Computed values

When NaORb in P4/nmm, tetragonal (external pressure of 1.5 GPa) is calculated with HSE06@PBE, the calculated minimum direct band gap is 2.604 eV. When C₄Si₃Ta in P3m1, trigonal (uniaxial [0001] strain of +1.6%) is calculated with PBE+SOC, the electronic DOS in a window of about ±0.2 eV centered on the Fermi energy is 0.357 states/eV per atom. We ran DFT (PBE) on AlCu in Pmmn (+3.6% biaxial strain in the (010) plane, other dimensions held) (remark: without LO-TO splitting) and found that its highest optical phonon frequency at Γ is 289 1/cm. We ran DFT (PBEsol) on a sheet of PtS2 and found that its CBM depth below vacuum is 4.60 eV. When Sr2ScTaO6 in Amm2 is calculated with DFT (PBE), the calculated band gap is 1.46 eV. As measured, SiC (6H, P63mc) at ambient pressure has a band gap of 3.02 eV (298 K). We ran hybrid DFT (HSE06) on SiC in P63/mmc (at 4 GPa) and found that its calculated band gap is 0.65 eV. We ran DFT (r2SCAN) on Mo₂Nb in P3̄m1, trigonal (+2.4% equibiaxial strain in (0001)) and found that its lowest zone-centre optic mode frequency (negative when imaginary) is 185.1 1/cm. When LaNbO3 in Pm-3m is calculated with DFT (r2SCAN), the electronic DOS in a window of about ±0.2 eV centered on the Fermi energy is 0.475 states/eV per atom, the G_VRH is 35.95 GPa, the modulus of elasticity (Hill average) is 101.7 GPa, the elastic stiffness c11 is 354.3 GPa, the elastic stiffness c12 is 122.2 GPa and the elastic stiffness c44 is 11.79 GPa. In the lab, Si (cubic, Fd-3m) shows a density of 2.328 g/cm³ (300 K). When elemental silicon (Si) in P6₃/mmc, hexagonal is calculated with DFT (PBE), the density ρ is 3.213 g/cc, the average nearest-neighbor distance ⟨dNN⟩ is 2.699 Å, the a-axis lattice constant is 2.699 Å, the cell length c is 9.201 Å and the average of the 12 shortest interatomic distances from the Si site is 2.739 Å. We ran DFT (r2SCAN) on IrPdGe in P4/nmm and found that its electronic DOS in a window of about ±0.2 eV centered on the Fermi energy is 0.625 states/eV per atom. We ran DFT (LDA) on InTe₄V in P6̄m2, hexagonal (NSP calculation) and found that its calculated band gap is 0.00 eV. When MgO₃Zn₂ in Cm, monoclinic (uniaxial [100] strain of +2.4%) is calculated with PET-OMat-S (machine-learned potential), the V/N is 12.4 Å^3/atom. When CdMg₂O₆Zn₃ in Cm, monoclinic is calculated with DFT (PBE), the calculated minimum direct band gap is 1.241 eV. Measurements on RbZnF3 (Pm-3m) find a = 4.11 Å (cubic perovskite, low-temperature phase). When cubic rubidium trifluorozincate is calculated with DFT (PBE), the a-axis lattice constant is 4.188 Å, the density ρ is 4.699 g/cc, the average nearest-neighbor distance ⟨dNN⟩ is 2.267 Å, the distance from rubidium to the closest atom in its first coordination shell is 2.961 Å and the maximum first-shell Rb–neighbour separation r_max is 2.961 Å. We ran MACE-MPA-0 (machine-learned potential) on AgCuIrRu in P3m1, trigonal and found that its bulk modulus K is 169 GPa. We ran DFT (LDA) on an ultrathin sheet of BiSbTe₃ and found that its a-axis lattice constant is 4.254 Å, its unit-cell parameter b is 7.389 Å, its average nearest-neighbor distance ⟨dNN⟩ is 3.002 Å, its thickness between the outermost atoms is 7.422 Å, its distance from tellurium to the closest atom in its first coordination shell is 2.942 Å and its maximum first-shell Te–neighbour separation r_max is 3.182 Å.